DFT results

ScCoNiP<sub>2</sub> in I-4m2, No. 119 was studied in DFT-r2SCAN, where its 3p orbital population per P atom (occupied states) equals 3.8 and its centroid of the occupied P 3p PDOS (E<sub>F</sub> = 0) equals -5.93 eV.
Na<sub>2</sub>AgPuBr<sub>6</sub> in P2<sub>1</sub>/c, No. 14 was studied in r2SCAN+U, where its 4d orbital population per Ag atom (occupied states) equals 9.9, its occupied Ag 4d band centre relative to the VBM equals -2.24 eV, its 6d orbital population per Pu atom (occupied states) equals 1.9, its 5f orbital population per Pu atom (occupied states) equals 5.3, its occupied Pu 5f band centre relative to the VBM equals -0.76 eV and its 4p orbital population per Br atom (occupied states) equals 5.5.